First-principles data

In3TlBr4 in Cmmm
functional: r2SCAN+SOC
remark: doubtful
direction-averaged hole mass mh (harmonic mean): 0.294 m₀

HfAgBaNaSe4 in I-4
functional: HISS
atomic volume: 29.3 Å³/atom